Simulation summary

Q: What does DFT-r2SCAN give for Sc3ZrCu2 (space group P4mm)?
A: The calculated E_g is 0.00 eV.